| formula | system | theory | remark | thermochemical threshold Eth(0 K) [eV] |
|---|---|---|---|---|
| gas-phase dissociative electron attachment e⁻ + dmbd → CH3C(CH2)CCH2 + CH3⁻ | parent molecule: 2,3-dimethyl-1,3-butadiene | ωB97M-V//ωB97X-D3(BJ) | not checked against measurements | 3.78 |
| the gas-phase dissociative ionization e⁻ + GeH2(py) → GeH(py)⁺ + H + 2 e⁻ | py: pyridine | B2GP-PLYP-D3(BJ)//ωB97X-D3(BJ) | not checked against measurements | 8.59 |
| gas-phase DEA reaction HC3N + e⁻ → NCCC⁻ + H | parent molecule: cyanoacetylene | r2SCAN-D4//ωB97X-D3(BJ) | not checked against measurements | 1.37 |
| gas-phase dissociative electron attachment e⁻ + GaMeI → GaMe + I⁻ | - | r2SCAN-D4//ωB97X-D3(BJ) | not checked against measurements | -1.03 |
| dipolar dissociation (DD) channel e⁻ + InF2Cl → Cl⁻ + [InF2]⁺ + e⁻ (gas phase) | - | PBE0-D3(BJ)//ωB97X-D3(BJ) | not checked against measurements | 9.04 |
| gas-phase EI fragmentation pathway Sb(OH)2 + e⁻ → [Sb(OH)]⁺ + OH + 2e⁻ | - | B2GP-PLYP-D3(BJ)//ωB97X-D3(BJ) | not checked against measurements | 11.30 |
| the gas-phase dissociative electron attachment e⁻ + GeF → Ge + F⁻ | - | r2SCAN-D4//ωB97X-D3(BJ) | not checked against measurements; an atom's spin-orbit lowering may be too small | 2.04 |
| the gas-phase dissociative ionization e⁻ + Te(OH)(OMe) → Te(OMe) + OH⁺ + 2 e⁻ | - | r2SCAN-D4//ωB97X-D3(BJ) | not checked against measurements | 15.76 |